Computed values

SnGePb (Imm2, orthorhombic) by AM05 → calculated energy gap 0.0 eV
ScBiAl2O6 (R3, rhombohedral) by DFT (LDA) → calculated energy gap 2.7 eV
PdAuPb4 (I422, tetragonal), under biaxial strain of +2.4% in the (001) plane, other dimensions fixed by DFT-PBE → calculated energy gap 0.0 eV
TaNbAsP (Imm2), +2.25% shear strain between [001] and [010] by WC → calculated energy gap 0.0 eV